Computed values

Formula, Space group, Theory, Energy of mixing from YGe2 and YPb2 in the Cmcm structure [meV/atom]
PbYGe, Pm, r2SCAN+SOC, 77.38